Simulation summary

Pu4BiAs3 in Pm-3m was studied in PET-OMat-S (machine-learned potential) (remark: without LO-TO splitting), where its highest zone-center phonon equals 159 cm⁻¹.
BaLaC in P4/nmm was studied in PBEsol, where its volume equals 30 Å³ per atom.
Within HSE06, In$_2$AgAu$_3$Sn$_3$ in P3m1 (+4.5% shear strain between [11-20] and [0001]) is found to have a calculated band gap of 0.0 eV.
TaNbAs$_2$ in Imm2 (+2.4% biaxial strain in the (001) plane) was studied in PET-OMat-S (machine-learned potential), where its lowest optical phonon at the zone centre (negative if imaginary) equals 127.7 cm⁻¹.